Computed values

| Formula | Space group | Method | Calculated smallest direct gap [eV] |
|---|---|---|---|
| PbZnSSe | Pmm2 | PBE0@PBE | 2.725 |